boundary diffusion of Mn in hcp Ru along the (10-11)[1-210] symmetric tilt boundary by RPBE (remark: the same calculation in r2SCAN missed its lab check) → energy of Mn in the substitutional position above its ground-state configuration there 0.00 eV, energy difference between the substitutional Mn–vacancy pair on Ru sites and the most stable state of Mn there 1.85 eV, ΔE_int for Mn (interstitial or interstitialcy, relative to the most stable Mn state there) 3.62 eV